DFT results

When the Mn3Nb2Ta (110) surface (P4/mmm, #123) (film 4.3 angstroms in thickness) is calculated with AM05, the near-Fermi-level density of states (DOS, window half-width ≈ 0.2 eV) is 1.224 states/eV per atom, the DOS spin polarization near EF is -32.28 % and the highest spin magnetic moment among all atomic sites is 1.985 μ_B.
When the Al3Co (0001) surface (P6_3/mmc, #194) (film 3.7 angstroms in thickness) is calculated with BEEF-vdW, the surface energy γ is 1.76 J/m2.
We ran r2SCAN+rVV10 on GaAlS2Se (Cm) and found that its direction-averaged hole mass mh (harmonic mean) is 1.012 m_e.
When ordered Sc0.8Ga0.2N (I4/mmm, #139) is calculated with DFT (r2SCAN), the a-axis lattice constant is 3.166 Å and the unit-cell edge length c is 22.21 Å.
When the (110) surface of SrCaZnAs2 (Cmc21) (8.2 Å film) is calculated with r2SCAN+D4, the surface energy γ is 1.06 J/m2.
We ran hybrid DFT (HSE06) on PbS2 (Pa-3) and found that its formation energy from the elements is -0.32 eV per atom.
When Sn3Sr2O8 (C2/m, #12) is calculated with hybrid DFT (HSE06), the a-axis lattice constant is 11.91 Å, the b-axis lattice constant is 6.420 Å, the unit-cell edge length c is 5.397 Å, the mass per unit volume is 5.658 g/cm3, the mean nearest-neighbour (NN) spacing is 2.116 Å and the conventional unit-cell parameter β is 110.4 °.
When the Al2VTi (110) surface (P4/mmm, #123) (film 9.6 angstroms in thickness) is calculated with DFT (PBEsol), the surface energy γ is 1.90 J/m2.
When Ru2Cr (Pnma, #62) is calculated with DFT (LDA) (remark: doubtful: it includes the strain energy of another functional's geometry), the formation energy from the elements is 0.09 eV per atom.
When AlGa5N5As (P3, #143) is calculated with PET-OMat-S (machine-learned potential), the bulk modulus is 139 GPa.
We ran hybrid DFT (HSE06) on the ordered Cd0.8Hg0.2S0.8Te0.2 (100) surface (Imm2, #44) (film 4.2 angstroms in thickness) and found that its theoretical VBM–CBM gap is 2.09 eV.
We ran DFT (r2SCAN) on the Co2Rh3Ru3 (11-20) surface (R-3m, #166) (film 5.3 angstroms in thickness) (remark: doubtful) and found that its work function is 4.47 eV.
When the CuScOS (100) surface (P4/nmm, #129) (film 3.6 angstroms in thickness) is calculated with hybrid DFT (HSE06), the electron affinity (EA) is 2.74 eV.
When Te2As2Se (R-3m, #166) is calculated with HSE03, the theoretical smallest direct gap is 0.788 eV and the direction-averaged hole mass mh (harmonic mean) is 0.252 m_e.
When NiCaSi2 (Cmcm, #63) is calculated with DFT (PBEsol), the V/N is 16.4 Å³/atom.
When Sn2Pb3S4Se (C2, #5) is calculated with DFT (r2SCAN), the theoretical ε(lowest unoccupied) − ε(highest occupied) is 0.093 eV.